Calculated properties

Q: What does LDA give for triclinic C7H7BrN2S in P-1 (2 GPa)?
A: The electron band mass is 2.20 mₑ.

Task: estimate the r2SCAN result for trigonal Li2CdSTe in P3m1.
Answer: electron band mass 0.20 mₑ

Task: estimate the MGGAC result for tetragonal carbon dioxide (CO2) in P4_2/mnm (1.5 GPa).
Answer: electron band mass 0.71 mₑ

Task: estimate the LDA result for 3R-molybdenum disulfide in R3m (shear strain of +3% between the [1-100] and [0001] directions) (remark: doubtful).
Answer: electron band mass 0.58 mₑ
Measurements on MoS2 (P63/mmc) find an electron mass of 0.85 m_e (approximate, electron-doped surface layer, density of order 1e13 cm-2, ARPES).

Task: estimate the PBEsol result for ZnTe in R3m.
Answer: electron band mass 0.09 mₑ
When ZnTe (F-43m) is measured, the electron mass is 0.116 m_e (magneto-optical).

Q: What does PBEsol give for tetragonal GdAgOSe in P4/nmm?
A: The electron band mass is 0.19 mₑ.

Q: What does LAK give for monoclinic K2CP2 in C2/m?
A: The electron band mass is 1.15 mₑ.

Task: estimate the HISS result for monoclinic tin(IV) fluoride (SnF4) in C2/c (2 GPa).
Answer: electron band mass 0.54 mₑ